Simulation summary

Crystal, Symmetry, Method, Result, experiment
monoclinic Pd7Se2, "P21/c, monoclinic", DFT (r2SCAN), ρ 10.54 g/cm³; formation energy with respect to competing phases 17 meV/atom; cohesive energy (E_coh) 3.92 eV atom⁻¹; DOS at the Fermi level 0.47 per eV per atom, -
rhombohedral HgPt4Sc5, "R-3m, rhombohedral", DFT (r2SCAN), ρ 10.89 g/cm³; formation energy with respect to competing phases 27 meV/atom; cohesive energy (E_coh) 5.46 eV atom⁻¹; DOS at the Fermi level 0.59 per eV per atom, -
rhombohedral CrW7, "R-3m, rhombohedral", DFT (r2SCAN), ρ 18.02 g/cm³; formation energy with respect to competing phases 74 meV/atom; cohesive energy (E_coh) 7.33 eV atom⁻¹; DOS at the Fermi level 0.42 per eV per atom, -
Pr2MnTiO6, P21/c, r²SCAN+U, ρ 6.32 g/cm³; formation energy with respect to competing phases -26 meV/atom, -
orthorhombic AuSrBaN, "Cmcm, orthorhombic", DFT (r2SCAN), ρ 7.10 g/cm³; formation energy with respect to competing phases -5 meV/atom; cohesive energy (E_coh) 3.76 eV atom⁻¹, -
orthorhombic Bi2Ge2S5, "Pnma, orthorhombic", r²SCAN+rVV10, ρ 5.72 g/cm³; formation energy with respect to competing phases 54 meV/atom; cohesive energy (E_coh) 3.51 eV atom⁻¹, -
RbK2Ag3As2, R-3m, r²SCAN+rVV10, ρ 4.83 g/cm³; formation energy with respect to competing phases -15 meV/atom; cohesive energy (E_coh) 2.72 eV atom⁻¹, -
orthorhombic calcium dialuminate, "Pnma, orthorhombic", DFT (r2SCAN), ρ 2.57 g/cm³; formation energy with respect to competing phases 111 meV/atom; cohesive energy (E_coh) 6.24 eV atom⁻¹, CaAl4O7 (C2/c): density = 2.91 g/cm³ (293 K)
orthorhombic BeMn2B2, "Cmmm, orthorhombic", DFT (r2SCAN), ρ 5.59 g/cm³; formation energy with respect to competing phases 67 meV/atom; cohesive energy (E_coh) 4.86 eV atom⁻¹; DOS at the Fermi level 0.30 per eV per atom, -
monoclinic aluminium chloride, "C2/m, monoclinic", r²SCAN+rVV10, ρ 1.98 g/cm³; formation energy with respect to competing phases 71 meV/atom; cohesive energy (E_coh) 3.70 eV atom⁻¹, "AlCl3 (hexagonal): density = 2.44 g/cm³ (298 K, fused solid)"
orthorhombic Co2Se2ICl, "Pmm2, orthorhombic", r²SCAN+rVV10, ρ 5.66 g/cm³; formation energy with respect to competing phases 107 meV/atom; cohesive energy (E_coh) 3.43 eV atom⁻¹, -
chalcopyrite zinc silicon phosphide, -, DFT (r2SCAN), ρ 3.41 g/cm³; formation energy with respect to competing phases -156 meV/atom; cohesive energy (E_coh) 3.63 eV atom⁻¹, "density = 3.35 g/cm³ (chalcopyrite, pycnometric)"